1. NiAl [Pm-3m], Cd migration by the vacancy mechanism, on Ni's site, paired with a vacancy of Ni: r²SCAN Bader charge on Cd at the saddle point -1.00 e, m_Cd at the TS 0 Bohr magnetons, transition-state relaxation volume 15.3 Å3, closest Cd-Al contact in the saddle-point configuration 2.61 Å, closest Cd-Ni contact in the saddle-point configuration 2.74 Å